First-principles data

rev-vdW-DF2 gives Mg2CuGeO4 [Cm] a smallest first-neighbour distance of magnesium of 2.014 Å and a longest Mg–neighbour distance in the first coordination sphere of 2.156 Å. PBEsol predicts that Lu1 Mg8 Rb2 Sb8 Y1 [C2/m, #12] has a smallest first-neighbour distance of magnesium of 2.789 Å and a longest Mg–neighbour distance in the first coordination sphere of 3.330 Å. PBE predicts that Cd1 Mg1 O6 Zn4 [Cm, #8] has a smallest first-neighbour distance of magnesium of 1.948 Å and a longest Mg–neighbour distance in the first coordination sphere of 2.012 Å. r2SCAN gives Ge1 Mg1 N4 Si1 Sn1 [Cm, #8] a smallest first-neighbour distance of magnesium of 2.080 Å and a longest Mg–neighbour distance in the first coordination sphere of 2.136 Å. PBE gives Mg1 S6 Zn5 [Cm, #8] a smallest first-neighbour distance of magnesium of 2.421 Å and a longest Mg–neighbour distance in the first coordination sphere of 2.452 Å.